First-principles data

[r2SCAN] SrSiO3 (Pna21): mean Bader basin volume (Sr) = 18.7 Å³, mean Bader basin volume (Si) = 2.8 Å³, mean Bader basin volume (O) = 19.3 Å³
[r2SCAN] Ti6FeZn (I4/mmm): mean Bader basin volume (Ti) = 14.9 Å³, mean Bader basin volume (Fe) = 19.3 Å³, mean Bader basin volume (Zn) = 18.2 Å³
[r2SCAN] cesium hexafluorobromate(V) (#148): mean Bader basin volume (Cs) = 35.7 Å³, mean Bader basin volume (Br) = 9.1 Å³, mean Bader basin volume (F) = 16.5 Å³
[r2SCAN] AlGa2Rh (#63): mean Bader basin volume (Rh) = 21.9 Å³, mean Bader basin volume (Ga) = 14.9 Å³, mean Bader basin volume (Al) = 8.7 Å³
[r2SCAN] BaAg2Au3 (Cmcm): mean Bader basin volume (Ba) = 28.1 Å³, mean Bader basin volume (Ag) = 19.8 Å³, mean Bader basin volume (Au) = 24.9 Å³
[r²SCAN+rVV10] C12H8Cl2CuN4 (#14): mean Bader basin volume (Cu) = 10.4 Å³, mean Bader basin volume (C) = 10.4 Å³, mean Bader basin volume (N) = 17.5 Å³, mean Bader basin volume (H) = 5.8 Å³, mean Bader basin volume (Cl) = 28.4 Å³
[r2SCAN] Au2Ca3 (#148): mean Bader basin volume (Ca) = 16.6 Å³, mean Bader basin volume (Au) = 44.3 Å³
[r2SCAN] AuPdV (#15): mean Bader basin volume (V) = 10.8 Å³, mean Bader basin volume (Pd) = 16.8 Å³, mean Bader basin volume (Au) = 19.1 Å³
[r2SCAN] Au2PdCa8 (#12): mean Bader basin volume (Ca) = 22.1 Å³, mean Bader basin volume (Pd) = 66.9 Å³, mean Bader basin volume (Au) = 67.3 Å³
[r²SCAN+rVV10] C21H17NO (#4): mean Bader basin volume (C) = 10.5 Å³, mean Bader basin volume (H) = 6.2 Å³, mean Bader basin volume (O) = 19.3 Å³, mean Bader basin volume (N) = 10.7 Å³
[r²SCAN+rVV10] C4H14CdCl2N2O5S (#4): mean Bader basin volume (Cl) = 30.8 Å³
[r2SCAN] YZrAu4Zn2 (P4/mmm): mean Bader basin volume (Y) = 13.9 Å³, mean Bader basin volume (Zr) = 13.1 Å³, mean Bader basin volume (Au) = 23.4 Å³, mean Bader basin volume (Zn) = 14.1 Å³
[r²SCAN+rVV10] BiSr2SbSe5 (#36): mean Bader basin volume (Sr) = 20.3 Å³, mean Bader basin volume (Bi) = 23.9 Å³, mean Bader basin volume (Sb) = 25.0 Å³, mean Bader basin volume (Se) = 34.3 Å³
[r2SCAN] Sc4BBr3Cl2 (C2/m): mean Bader basin volume (Sc) = 11.4 Å³, mean Bader basin volume (B) = 22.4 Å³, mean Bader basin volume (Br) = 32.7 Å³, mean Bader basin volume (Cl) = 29.9 Å³
[r2SCAN] Fe5VHf2B2 (#127): mean Bader basin volume (Hf) = 11.8 Å³, mean Bader basin volume (V) = 10.0 Å³, mean Bader basin volume (Fe) = 12.2 Å³, mean Bader basin volume (B) = 8.5 Å³
[r²SCAN+rVV10] Tl2NaAsCl6 (#148): mean Bader basin volume (Na) = 8.6 Å³, mean Bader basin volume (Tl) = 31.8 Å³, mean Bader basin volume (As) = 13.5 Å³, mean Bader basin volume (Cl) = 29.9 Å³